{"compound": "a-InGaZnO4 at a low density of 5.24 g/cm³", "system": "O atom (bonded to 1 In and 2 Ga at 1.85 to 2.11 Å), defect-free, melt-quenched sample 8", "method": "HSE06 on r²SCAN geometries", "remark": "such values missed their lab check; a learned potential made the glass", "quadrupole coupling C_Q of ¹⁷O [MHz]": 6.07}